## HBr adsorbed on AlN(10-10), with one OH on each top Al and one H on each top N, coverage 1.08 per nm², intact
r2SCAN+rVV10 results
remark: the surface is metastable, as it has a lower form; at best metastable, as a reacted form is lower in r2SCAN+rVV10
net Bader charge on the adsorbate: 0.01 e
vacuum level shift on adsorption: -0.13 eV

## low-density a-InGaZnO₄ (ρ = 5.24 g/cm³), H atom (neighbours Zn at 1.57 Å (which has 2 O), In at 2.08 Å (4 O); nearest O at 2.75 and 2.81 Å) at an O vacancy with one H 3.8 Å away (charge 0; as H on metal; the missing O was bonded to 1 In and 2 Zn; the metals nearest to the vacant site are Zn at 1.8 Å, In at 1.9 Å, Zn at 2.1 Å, Zn at 2.5 Å and Zn at 3.2 Å)
r2SCAN results
remark: a learned potential made the glass; this form is never the stable one in HSE06
net s spin on the atom (in its PAW sphere): 0.001 electrons

## (100) surface of Si₀.₅Ge₀.₅ whose dimers each carry OH on silicon and H on germanium, on alternate sides of the row, etch step (*GeH)(*Si)2Si(OH) + HF(g) + HF(g) → (*GeH)(*Si)2SiF + HF(g) + H2O(g) (HF replacing OH, with a second HF as the proton's relay), at the Si that starts bonded to O at 1.66, Si at 2.35, Si at 2.36 and Ge at 2.47 Å, whose 1.66 Å bond breaks, 1.22 nm² cell
r2SCAN+rVV10 results
remark: one random arrangement of the alloy
zero-point correction to the activation barrier (from the adsorbed state): -0.02 eV
zero-point correction to the transition-state energy (relative to the separated reactants): 0.14 eV
zero-point correction to the co-adsorption energy of both molecules before reaction: 0.16 eV
zero-point correction to the reaction energy (from the separated reactants to the separated products): 0.03 eV

## amorphous In-Ga-Zn oxide (In:Ga:Zn = 4:1:1), In atom (bonded to 6 O; 2.79 Å from the defect) at interstitial H (charge +1; as a hydroxyl; nearest metals Ga at 2.6 Å, In at 2.6 Å, In at 2.8 Å, In at 3.0 Å and In at 3.3 Å)
r2SCAN results
remark: not checked against measurements; a learned potential made the glass; the structure isn't a minimum in HSE06; includes a lasting rearrangement of the glass; without the cell's charged background, about 0.2 eV higher per unit of positive charge; with the core hole its sign may differ
initial-state In 1s binding-energy shift (relative to its element's mean in the defect-free film): 0.10 eV
initial-state In 1s binding-energy shift (relative to the same atom without the defect): 0.11 eV

## near-interface H interstitial in HfSiO₄/Si(001), 0.1 Å into the Si from interface 2, the lower (001) face of Si against HfSiO4, bonded to 1 O at charge +1, bonded to 1 Si at charge -1
HSE06 results
remark: one site in one model; a metastable level; its rebonding leaves an atom further out short of a bond; this method missed its lab check
vertical level above valence band of Si (charge 0 to -1): 0.86 eV
relaxation energy after the vertical transition (charge 0 to -1): 0.35 eV
mass-weighted displacement ΔQ between the charge states (0/-1): 2.7 amu^½ Å

## C₂H₄ adsorbed on RuAl(110) exposing both Al and Ru atoms
detailed balance with unit sticking on r2SCAN+rVV10//rev-vdW-DF2 results
remark: the same calculation in rev-vdW-DF2 missed its lab check on binding energies; the slab's lower magnetic state isn't used
log10 of the desorption rate constant in s⁻¹ (200 °C): 0.3
log10 of the desorption rate constant in s⁻¹ (300 °C): 3.1
log10 of the desorption rate constant in s⁻¹ (400 °C): 5.1

## α-quartz GeO₂ (space group No. 152), Y_Ge-Y_Ge associate, charge -1, spin 1/2, about C1 symmetry, nucleus: Ge with 5 O at 1.78 to 1.93 Å, 1.81 Å from the atom with the most spin
PBEsol on HSE06 geometries results
remark: this charge is never the stable one; the isotropic part lacks core polarization
isotropic ⁷³Ge hyperfine coupling a: 24.1 MHz
axial ⁷³Ge hyperfine coupling b (A∥ = a + 2b): 0.30 MHz

## ZrSiO₄ with an amorphous structure, one triplet O2 molecule, at one cell's lowest site, centred 2.52 Å from the nearest atom of the undisturbed glass, closest contact O to O 2.63 Å
rev-vdW-DF2 on r2SCAN+rVV10 geometries results
remark: not checked against measurements; a learned potential made the glass; bonds of the glass change; the search can miss sites where the gas takes an electron or reacts
solution energy (from the free gas, negative if bound): 0.26 eV

## cubic rocksalt (B1) AlN with zinc and germanium substituting 12.5% and 12.5% of the cations, respectively, stress-free, one quasi-random Al36Zn6Ge6N48 cell
r2SCAN+rVV10 results
effective coordination number of Al: 5.9
mean bond length of Al: 2.031 Å
effective coordination number of Ge: 5.9
mean bond length of Ge: 2.012 Å
effective coordination number of Zn: 5.9
mean bond length of Zn: 2.127 Å

## α-quartz SiO2(10-10) with 7.6 vicinal silanols per nm², C atom (in C2H8N, which has no bond to the surface; bonded to 3 H and N; one of 2 alike) of reacted HNMe2 (turned into C2H8N (with H from the slab, with no bond to the surface)), coverage 0.76 per nm²
HSE06 ΔSCF on r2SCAN+rVV10 geometries results
remark: its lab check passed, but had no case like this; other products may be lower
core-level C 1s binding energy (from the vacuum level of the adsorbate-free surface, calibrated to one measured line): 292.65 eV

## NbN (space group P-6m2), Bi migration by the vacancy mechanism, on Nb's site, paired with a vacancy of Nb
RPBE on r2SCAN geometries results
remark: not checked against measurements
solute-vacancy binding energy (positive if they attract): 0.64 eV

## diamond cubic Si (space group No. 227), In_Si-Coᵢ associate, charge 0, spin 1, about C3v symmetry, nucleus: Co with 9 Si at 2.46 to 2.80 Å and 1 In at 2.57 Å, part of the defect and with the most spin
DD-PBE0 on HSE06 geometries results
net spin on the atom (in its Voronoi cell): 1.585 electrons

## zinc blende InP (space group No. 216), Pᵢ, net spin 0 μB at charge +3 and 1 μB at charge +2
r2SCAN results
remark: one charge is never the lowest (negative U); one vibration describes it poorly; from an extrapolated curve; such barriers missed their lab check, and real ones can be far lower
classical capture barrier from the configuration-coordinate curves (electron capture at charge +3): 0.16 eV

## the reaction HCOOH* → CHOH* + O* on Ru(10-15) precovered with 0.6 cymene per nm², 1.69 nm² cell, cymene: p-cymene
optB88-vdW//rev-vdW-DF2 results
remark: the same calculation in rev-vdW-DF2 missed its lab check on clean surfaces' barriers; the barrier may be far too high, as the path may not begin at the reactant's lowest pose; the search may have missed a lower arrangement of the layer; the clean surface was searched harder than the layer; the clean surface's value is doubtful; the clean surface's cell may differ in width
energy of the transition state less that on the clean surface, both relative to the gas: 0.05 eV

## reactant complex (RC) of NiCl₂ + (CH₃)₂NNH₂ → Ni(CH₃N(CH₃)NH)Cl + HCl, a gas-phase protolysis, triplet
PW6B95-D3(BJ)//ωB97X-D3(BJ) results
remark: not checked against measurements
enthalpy at 298 K relative to the separated reactants: -129.9 kJ/mol

## 4H-SiC, B_Si-F_C associate, 4H polytype, charge +1, spin 1/2, on the hexagonal site of Si and the quasi-cubic site of C, about C1 symmetry, nucleus: F with 2 Si at 1.83 to 1.85 Å, part of the defect, 2.57 Å from the atom with the most spin
HSE06 results
remark: this charge is never the stable one; in a test radical the isotropic part was over 25% off the all-electron value
isotropic ¹⁹F hyperfine coupling a: 1452 MHz
axial ¹⁹F hyperfine coupling b (A∥ = a + 2b): 51.1 MHz